Simulation summary

| Formula | Space group | Theory | Result |
|---|---|---|---|
| high quartz (silicon dioxide) | - | WC | relative energy E_rel (reference: P41212 structure) 9.75 meV per atom |
| SrMn2As2 | #164 | BLYP | net magnetic moment μ 0.00 Bohr magnetons per atom |